First-principles data

DFT-r2SCAN predicts that AgOsO3 (R-3c) has a bulk modulus of 221 GPa.
DFT-r2SCAN predicts that Ca<sub>2</sub>TaRu<sub>2</sub> (I4/mmm) has a bulk modulus of 65 GPa.
r2SCAN+rVV10 gives CaLu2ZrS6 (C2/m) a bulk modulus of 48 GPa.
DFT-r2SCAN predicts that NaPa<sub>3</sub>P<sub>4</sub> (R-3m) has a bulk modulus of 73 GPa.